First-principles data

HSE06, of the electrons alone, at long wavelengths run on ferroelectric lithium metatantalate finished: birefringence = 0.003, refractive index = 2.080 [experiment: size of the birefringence 0.006 (single crystal, at 589 nm), refractive index 2.176 (trigonal, at 633 nm)]
r²SCAN run on HfTiO4 (P2/c) finished: density = 7.68 g/cm³, cohesive energy = 7.28 eV/atom [experiment: HfTiO4 (Pbcn): density 7.21 g/cm³]
r2SCAN+rVV10 run on marcasite-type iron diselenide (Pnnm) finished: formation energy = -0.3 eV per atom [experiment: formation enthalpy -108.7 kJ/mol (298 K)]
a calculation of effective masses (r2SCAN on HSE06's structure, without spin-orbit coupling) run on monoclinic TlCuO (P2_1/m) finished: mean hole mass = 1.105 mₑ, density-of-states mass of the electrons = 0.272 mₑ, electron mass in the lightest direction = 0.137 mₑ, electron mass in the heaviest direction = 1.06 mₑ, electrons' distance to the next band at their edge = 1.75 eV, density-of-states mass of the holes = 3.08 mₑ
r2SCAN+rVV10 run on orthorhombic AgSrO2 (Cmcm) finished: width of the clear window above the lowest plasmon = 0.34 eV, width of the hyperbolic range of photon energy = 2.19 eV, chroma C* = 28, lightness L* = 68, redness a* = -3, yellowness b* = 28
r²SCAN run on Sc7Zr10Ru3 (P1) finished: Fermi velocity = 1.16 10⁵ m/s
r²SCAN run on orthorhombic Sr2PdO3 (Immm) finished: density = 6.05 g/cm³, energy above competing phases = -39 meV/atom, cohesive energy = 4.98 eV/atom [experiment: density 6.06 g/cm³ (X-ray density, X-ray powder diffraction)]
r²SCAN run on orthorhombic TiPN3 (Amm2) (remark: without LO-TO splitting) finished: highest zone-center phonon frequency = 1100 cm⁻¹
r2SCAN+rVV10 run on tetragonal CsNa2MgP (P4/nmm) finished: density = 2.24 g/cm³, energy above competing phases = 65 meV/atom, cohesive energy = 2.10 eV/atom, states at Fermi level = 0.19 per eV per atom
r2SCAN+D4 run on trigonal Ar2Hg (P-3m1) finished: volume = 35 Å³ per atom
HSE run on rhombohedral Ba2PbHfO6 (R-3) finished: formation energy = -2.6 eV per atom
r2SCAN+rVV10 run on monoclinic ordered Sn0.5Ge0.5F2 (P2_1) finished: density = 4.63 g/cm³, energy above competing phases = 50 meV/atom, cohesive energy = 4.16 eV/atom
r²SCAN run on orthorhombic CaPb2AuO6 (Cmmm) finished: volume = 15 Å³ per atom
r2SCAN+rVV10 run on orthorhombic potassium fluoroselenite (Pnma) finished: theoretical band gap = 3.8 eV
r2SCAN+rVV10 with independent particles and HSE06's gap, at long wavelengths run on tetragonal Ba4AcSbTe4 (I4/mmm) finished: long-wave birefringence by independent particles = 0.139, long-wave refractive index by independent particles = 2.66
phonons alone in r2SCAN, at 300 K run on PbNbSe2 (P-6m2) finished: mean free path of electrons at 300 K = 6.7 nm
r²SCAN run on cubic ScPd6In (Fm-3m) finished: density = 10.46 g/cm³, cohesive energy = 4.54 eV/atom, states at Fermi level = 0.615 per eV per atom
r²SCAN run on orthorhombic Li3Ca4RhN4 (Cmmm) finished: density = 3.02 g/cm³, energy above competing phases = 7 meV/atom, cohesive energy = 3.89 eV/atom, states at Fermi level = 0.09 per eV per atom
r2SCAN+rVV10 run on rhombohedral Pd2AuTe3Se3 (R3) finished: share of sunlight that a flat surface absorbs = 23 %, plasmonic quality −ε1/ε2 at 633 nm = 1.23, reflectance at 633 nm = 80 %, transmittance of daylight through a film 10 nm thick = 20 %, contrast of the reflectance between polarisations at 633 nm = 4 points, mean ε2 of the transitions between bands from 800 to 2500 nm = 59.5
r²SCAN run on ScNb3S5 (P1) finished: volume = 18 Å³ per atom
GGA-PBEsol run on hexagonal NaLa2Cu2Br2 (P-6m2) finished: resistivity at 300 K = 152 μΩ cm
the Bethe-Salpeter equation (on r2SCAN's bands) run on triclinic Na7Al3O8 (P-1) finished: total oscillator strength of the first bright exciton = 0.14 per nm³, height of the lowest singlet exciton above the lowest triplet = 158.8 meV, best-polarised oscillator strength of the first bright exciton = 0.4 per nm³, binding energy of the lowest singlet exciton by the Bethe-Salpeter equation = 0.934 eV, height of the first bright exciton above the lowest singlet = 22 meV, separation of the lowest singlet from the first that isn't dark = 22 meV
r2SCAN+rVV10 run on tetragonal KFe2As2 (I4/mmm) finished: density = 4.73 g/cm³, energy above competing phases = -40 meV/atom, cohesive energy = 3.73 eV/atom, states at Fermi level = 0.39 per eV per atom
r²SCAN run on tetragonal CaMgGe2N4 (I-4) finished: density-of-states mass of the electrons = 0.26 mₑ, electron mass in the lightest direction = 0.26 mₑ, electron mass in the heaviest direction = 0.27 mₑ, electrons' distance to the next band at their edge = 1.63 eV, density-of-states mass of the holes = 2.40 mₑ, hole mass in the lightest direction = 0.75 mₑ